Simulation summary

TS2 of the OH⁻-mediated Si-Si bond cleavage in water for the silicon model cluster Si(OH)3-SiH2SiH3, 3 further explicit waters, etchant at 1 mol/L, associative path; at this point: Si-Si breaks / ωB97M-V/SMD//B3LYP-D4 / Si-Si Wiberg bond order (bond to the leaving group) 0.43 / IAO-derived charge of the silicon center 1.76 e / IAO charge on the leaving Si -0.25 e